Computed values

Mn impurity at the Σ7 (321)[-111] symmetric tilt grain boundary of face-centered cubic Ir, substituting for Ir 3.5 Å from the boundary plane, one solute atom per 0.83 nm² / DFT (r2SCAN) (remark: this method missed its lab check) / E_seg relative to a substitutional site in bulk Ir (negative if bound): -0.06 eV
Cl segregant at the Al-terminated Ir(111)/α-Al2O3(0001) coincidence interface, one solute atom per 0.77 nm², matched at 3:1 surface cells, rotated by 30°, Al2O3 strained by -1.1% and -1.1% / DFT (r2SCAN) (remark: not checked against measurements; an idealized interface, with no sites tried inside the Al2O3; the cell's two interfaces act on each other across the thin layer) / segregation energy at the most stable site, relative to a substitutional site in bulk Ir (negative = favorable segregation): -2.17 eV
Ru at the Ir/TiN coincidence phase boundary with (111) planes facing each other and Ti-terminated TiN, substituting on the most compressed Ir site, one solute atom per 1.02 nm², matched at 16:13 surface cells, rotated by 13.9°, TiN strained by 0.8% and 0.8% / DFT (r2SCAN) (remark: not checked against measurements; an idealized interface, with no sites tried inside the TiN) / E_seg relative to a substitutional site in bulk Ir (negative if bound): 0.04 eV
O at the coincidence interface of Ir(111) with bcc Ta(110), one solute atom per 0.77 nm², matched at 6:5 surface cells, rotated by 19.5°, Ta strained by 0.8% and -1.3% / RPBE (remark: not checked against measurements; an idealized interface, with no sites tried inside the Ta) / segregation energy at the most stable site, relative to a substitutional site in bulk Ir (negative = favorable segregation): -5.08 eV